Calculated properties

BiAm3O3 (space group C2/m) was studied in DFT (r2SCAN), where its volume per atom equals 21 Å³ per atom.

MnFe2Ga3 (space group Cmmm) was studied in DFT (r2SCAN), where its volume per atom equals 13 Å³ per atom.

Within DFT (r2SCAN), Mg(NO3)3 (space group Cc) is found to have a volume per atom of 13 Å³ per atom.

Within DFT (r2SCAN), NaThCoH6 (space group F-43m) is found to have a volume per atom of 9 Å³ per atom.

Within r²SCAN+U, La2MnRhO6 (space group C2/m) is found to have a volume per atom of 12 Å³ per atom.

Within DFT (r2SCAN), Ca8Mg2Au (space group C2/m) is found to have a volume per atom of 35 Å³ per atom.

NbNiRuZn (space group F-43m) was studied in DFT (r2SCAN), where its volume per atom equals 14 Å³ per atom.

Li6O(AsO4)Br (space group F-43m) was studied in DFT (r2SCAN), where its volume per atom equals 12 Å³ per atom.

SrSn4Te5 (space group Immm) was studied in r²SCAN+rVV10, where its volume per atom equals 33 Å³ per atom.

Within DFT (r2SCAN), MgTiCuZn (space group F-43m) is found to have a volume per atom of 15 Å³ per atom.

Within DFT (r2SCAN), K2In2GeO6 (space group C2/m) is found to have a volume per atom of 15 Å³ per atom.

Y2CoZn (space group P2_1/m) was studied in DFT (r2SCAN), where its volume per atom equals 22 Å³ per atom.